YVSe4 [P3m1], in the unit cell of BiVSe4 by DFT-LDA → N(E) within ~0.2 eV of E_F 1.079 states/eV per atom
Ru2IrCo [P3m1] by DFT (PBE) → formation energy from the elements 0.03 eV atom⁻¹
ordered In0.25Ga0.5Al0.25Sb [Cm] by revPBE (remark: doubtful: it includes the strain energy of another functional's geometry) → formation energy from the elements -0.16 eV atom⁻¹
MgY2NiAg [Cmmm] by PET-OMat-S (machine-learned potential) (remark: without LO-TO splitting) → ω_max(Γ) 207 cm-1
ordered Sn0.25Ge0.25Si0.5O2 [Pm] by SevenNet-0 (machine-learned potential) → formation energy from the elements -2.06 eV atom⁻¹
HfNbVWO8 [Pmmm] by HSE06 hybrid DFT → computed band-gap energy 0.00 eV
WTiSi2 [P-6m2] by PW91 → N(E) within ~0.2 eV of E_F 0.456 states/eV per atom, mean carrier speed at the Fermi energy 4.273 10⁵ m/s
InGaSSe, sheet, +1% biaxial strain in its plane by DFT (PBE) → CBM effective mass 0.20 m_e